Task: estimate the HSE result for Ge-doped wurtzite Al0.67Sc0.33N with Ge on 12.5% of cation sites and charge-compensating vacancies on 4.17% of cation sites (unstressed, disorder represented by a single Al24Sc16Ge6N48 quasirandom cell).
Answer: static permittivity perpendicular to c (at fixed strain) 9.63 and static permittivity along c (at fixed strain) 12.81

Q: What does r2SCAN+rVV10 give for wurtzite Zn0.67Mg0.33O with uncompensated vacancies on 4.17% of the O sites (stress-free, one quasi-random Zn32Mg16O46 cell) (remark: not checked against measurements)?
A: The static permittivity perpendicular to c (at fixed strain) is 7.82 and the static permittivity along c (at fixed strain) is 8.83.

Task: estimate the r2SCAN+rVV10 result for Ca/Ti co-substituted wurtzite AlN with cation-site fractions of 16.7% Ca and 16.7% Ti (unstressed, disorder represented by a single Al32Ca8Ti8N48 quasirandom cell).
Answer: static permittivity perpendicular to c (at fixed strain) 10.16 and static permittivity along c (at fixed strain) 12.68

Task: estimate the DFT-LDA result for wurtzite-type AlN with gadolinium substituted on 33.3% of the cation sites ((0001) film, equibiaxial strain -3%, one SQS realization, cell contents Al32Gd16N48) (remark: not checked against measurements).
Answer: static permittivity perpendicular to c (at fixed strain) 11.61 and static permittivity along c (at fixed strain) 12.92

Q: What does r²SCAN give for wurtzite-type Al0.67Sc0.33N with gallium substituted on 16.7% of the cation sites ((0001) film, equibiaxial strain -2%, one SQS realization, cell contents Al24Sc16Ga8N48) (remark: not checked against measurements)?
A: The static permittivity perpendicular to c (at fixed strain) is 9.55 and the static permittivity along c (at fixed strain) is 11.77.

Task: estimate the r²SCAN result for wurtzite AlN:Zn (12.5% of cation sites) with compensating N vacancies (4.17% of N sites) (unstressed, disorder represented by a single Al42Zn6N46 quasirandom cell).
Answer: static permittivity perpendicular to c (at fixed strain) 7.96 and static permittivity along c (at fixed strain) 9.58

Task: estimate the r²SCAN result for wurtzite-type AlN with lanthanum substituted on 8.33% of the cation sites ((0001) film, equibiaxial strain +1%, one SQS realization, cell contents Al44La4N48) (remark: not checked against measurements).
Answer: static permittivity perpendicular to c (at fixed strain) 9.65 and static permittivity along c (at fixed strain) 11.56

Q: What does r2SCAN+rVV10 give for Zn/Si co-substituted wurtzite Al0.75Sc0.25N with cation-site fractions of 2.08% Zn and 2.08% Si (unstressed, disorder represented by a single Al34Sc12SiZnN48 quasirandom cell)?
A: The static permittivity perpendicular to c (at fixed strain) is 9.14 and the static permittivity along c (at fixed strain) is 11.96.

Task: estimate the DFT-LDA result for wurtzite-type Al0.67Sc0.33N with yttrium substituted on 8.33% of the cation sites ((0001) film, equibiaxial strain +1%, one SQS realization, cell contents Al28Sc16Y4N48) (remark: not checked against measurements).
Answer: static permittivity perpendicular to c (at fixed strain) 10.57 and static permittivity along c (at fixed strain) 16.04

Q: What does GGA-PBEsol give for w-AlN with 25% B on the cation sublattice, ordered as complete columns parallel to c (relaxed lattice, Al36B12N48 simulation cell)?
A: The static permittivity perpendicular to c (at fixed strain) is 9.16 and the static permittivity along c (at fixed strain) is 10.38.

Task: estimate the HSE result for w-AlN with 25% Y on the cation sublattice, ordered as complete columns parallel to c (relaxed lattice, Al36Y12N48 simulation cell).
Answer: static permittivity perpendicular to c (at fixed strain) 9.88 and static permittivity along c (at fixed strain) 11.89

Task: estimate the r²SCAN result for wurtzite-type AlN with indium substituted on 16.7% of the cation sites (unstressed, disorder represented by a single Al40In8N48 quasirandom cell).
Answer: static permittivity perpendicular to c (at fixed strain) 8.43 and static permittivity along c (at fixed strain) 9.82

Task: estimate the DFT-LDA result for wurtzite Al0.67Sc0.33N with Mg on 8.33% of the cation sites and O on 8.33% of the anion sites (stress-free, one quasi-random Al28Sc16Mg4N44O4 cell).
Answer: static permittivity perpendicular to c (at fixed strain) 9.66 and static permittivity along c (at fixed strain) 15.24

Q: What does HSE give for Mg/Nb co-substituted wurtzite GaN with cation-site fractions of 8.33% Mg and 4.17% Nb (unstressed, disorder represented by a single Ga42Mg4Nb2N48 quasirandom cell) (remark: not checked against measurements)?
A: The static permittivity perpendicular to c (at fixed strain) is 9.72 and the static permittivity along c (at fixed strain) is 10.95.

Q: What does r2SCAN+rVV10 give for wurtzite-type Al0.75Sc0.25N with lanthanum substituted on 8.33% of the cation sites ((0001) film, equibiaxial strain +1%, one SQS realization, cell contents Al32Sc12La4N48) (remark: not checked against measurements)?
A: The static permittivity perpendicular to c (at fixed strain) is 10.95 and the static permittivity along c (at fixed strain) is 15.27.

Task: estimate the GGA-PBEsol result for Zn/Sn co-substituted wurtzite GaN with cation-site fractions of 8.33% Zn and 8.33% Sn (unstressed, disorder represented by a single Ga40Zn4Sn4N48 quasirandom cell) (remark: not checked against measurements).
Answer: static permittivity perpendicular to c (at fixed strain) 10.92 and static permittivity along c (at fixed strain) 12.40

Q: What does r2SCAN+rVV10 give for wurtzite-type GaN with gadolinium substituted on 16.7% of the cation sites ((0001) film, equibiaxial strain -2%, one SQS realization, cell contents Ga40Gd8N48) (remark: not checked against measurements)?
A: The static permittivity perpendicular to c (at fixed strain) is 10.53 and the static permittivity along c (at fixed strain) is 12.09.

Q: What does DFT-LDA give for Ca/Si co-substituted wurtzite AlN with cation-site fractions of 8.33% Ca and 8.33% Si ((0001) film, equibiaxial strain -1%, one SQS realization, cell contents Al40Ca4Si4N48) (remark: not checked against measurements)?
A: The static permittivity perpendicular to c (at fixed strain) is 8.56 and the static permittivity along c (at fixed strain) is 10.24.

Q: What does DFT-LDA give for wurtzite Al0.75Sc0.25N with Si on 6.25% of the cation sites and compensating vacancies on 2.08% of the cation sites ((0001) film at -3% biaxial strain, one quasi-random Al32Sc12Si3N48 cell) (remark: not checked against measurements)?
A: The static permittivity perpendicular to c (at fixed strain) is 9.47 and the static permittivity along c (at fixed strain) is 11.79.

Q: What does DFT-LDA give for wurtzite Al0.75Sc0.25N with Zn on 4.17% of the cation sites and O on 4.17% of the anion sites (unstressed, disorder represented by a single Al34Sc12Zn2N46O2 quasirandom cell)?
A: The static permittivity perpendicular to c (at fixed strain) is 9.52 and the static permittivity along c (at fixed strain) is 12.67.

Task: estimate the HSE result for wurtzite GaN alloyed with Sc at 16.7% of cation sites, with Sc filling contiguous (0001) planes in turn (relaxed lattice, Ga40Sc8N48 simulation cell) (remark: not checked against measurements).
Answer: static permittivity perpendicular to c (at fixed strain) 9.96 and static permittivity along c (at fixed strain) 10.86

Task: estimate the r2SCAN+rVV10 result for w-AlN with 25% Sc on the cation sublattice, ordered as complete columns parallel to c (relaxed lattice, Al36Sc12N48 simulation cell).
Answer: static permittivity perpendicular to c (at fixed strain) 9.10 and static permittivity along c (at fixed strain) 11.77

Task: estimate the r²SCAN result for wurtzite GaN with Lu on 50% of the cation sites (stress-free, one quasi-random Ga24Lu24N48 cell) (remark: not checked against measurements).
Answer: static permittivity perpendicular to c (at fixed strain) 10.91 and static permittivity along c (at fixed strain) 14.39

Q: What does r2SCAN+rVV10 give for wurtzite Al0.67Sc0.33N with Zn on 2.08% of the cation sites and Si on 2.08% of the cation sites (stress-free, one quasi-random Al30Sc16SiZnN48 cell)?
A: The static permittivity perpendicular to c (at fixed strain) is 9.49 and the static permittivity along c (at fixed strain) is 13.22.

Task: estimate the GGA-PBEsol result for wurtzite-type GaN with scandium substituted on 8.33% of the cation sites ((0001) film, equibiaxial strain +2%, one SQS realization, cell contents Ga44Sc4N48) (remark: not checked against measurements).
Answer: static permittivity perpendicular to c (at fixed strain) 11.05 and static permittivity along c (at fixed strain) 12.30

Task: estimate the GGA-PBEsol result for oxygen-doped wurtzite AlN (6.25% of the anion sites) with 2.08% compensating cation vacancies (Al47N45O3 cell, film with (0001) orientation at +2% equibiaxial strain) (remark: not checked against measurements).
Answer: static permittivity perpendicular to c (at fixed strain) 8.37 and static permittivity along c (at fixed strain) 10.64

Task: estimate the DFT-LDA result for wurtzite Al0.75Sc0.25N with B on 8.33% of the cation sites ((0001) film at +1% biaxial strain, one quasi-random Al32Sc12B4N48 cell) (remark: not checked against measurements).
Answer: static permittivity perpendicular to c (at fixed strain) 10.27 and static permittivity along c (at fixed strain) 13.50

Task: estimate the HSE result for Li/Ta co-substituted wurtzite GaN with cation-site fractions of 8.33% Li and 8.33% Ta (unstressed, disorder represented by a single Ga40Li4Ta4N48 quasirandom cell) (remark: not checked against measurements).
Answer: static permittivity perpendicular to c (at fixed strain) 10.42 and static permittivity along c (at fixed strain) 14.63

Task: estimate the r2SCAN+rVV10 result for Ca/Hf co-substituted wurtzite Al0.75Sc0.25N with cation-site fractions of 2.08% Ca and 2.08% Hf (unstressed, disorder represented by a single Al34Sc12HfCaN48 quasirandom cell).
Answer: static permittivity perpendicular to c (at fixed strain) 9.27 and static permittivity along c (at fixed strain) 12.33

Task: estimate the GGA-PBEsol result for Zn/Zr co-substituted wurtzite GaN with cation-site fractions of 16.7% Zn and 16.7% Zr ((0001) film, equibiaxial strain +2%, one SQS realization, cell contents Ga32Zn8Zr8N48) (remark: not checked against measurements).
Answer: static permittivity perpendicular to c (at fixed strain) 12.58 and static permittivity along c (at fixed strain) 17.99

Q: What does r2SCAN+rVV10 give for w-GaN with 41.7% Sc on the cation sublattice, ordered as complete columns parallel to c (relaxed lattice, Ga28Sc20N48 simulation cell) (remark: not checked against measurements)?
A: The static permittivity perpendicular to c (at fixed strain) is 10.90 and the static permittivity along c (at fixed strain) is 13.49.

Task: estimate the r²SCAN result for wurtzite Al0.67Sc0.33N with Y on 16.7% of the cation sites ((0001) film at +3% biaxial strain, one quasi-random Al24Sc16Y8N48 cell) (remark: not checked against measurements; functionals disagree widely).
Answer: static permittivity perpendicular to c (at fixed strain) 11.39 and static permittivity along c (at fixed strain) 20.00